## Pt$_2$BaP (I4$_1$/amd), under biaxial strain of +3% in the (110) plane
r²SCAN results
electronic density of states near the Fermi level (within about 0.2 eV): 0.291 states/eV per atom
E$_{strained}$ − E$_{unstrained}$: 15.99 meV per atom
average in-plane normal stress (+ tensile, − compressive): 3.296 GPa

## FeZnO$_2$ (Pmmm)
PBEsol results
crystal density: 6.576 g/cm^3
mean distance to the closest neighbouring atom: 2.132 Å
lattice constant a: 2.914 Å
length of lattice vector b: 3.114 Å
unit-cell edge length c: 4.264 Å
Fe-site bond length averaged over the 6 nearest neighbours: 2.132 Å

## La4RhAg3 (Pmm2)
PBEsol+DMFT results
maximum dynamically screened moment of a d shell in the paramagnetic state: 0.005 μ_B
largest instantaneous d-shell moment m$_{inst}$: 1.187 μ_B
m*/m$_{band}$: 1.007

## Cd3SbBr3 (Pm)
BLYP results
CBM effective mass: 0.11 mₑ